BaSr2CaO4 (#65) / r2SCAN / a-axis length: 7.332 Å / lattice parameter b: 10.34 Å / c-axis lattice parameter: 3.641 Å / density: 5.016 g/cm³ / average distance from each atom to its closest neighbor: 2.533 Å / minimum first-shell distance around Ba: 2.685 Å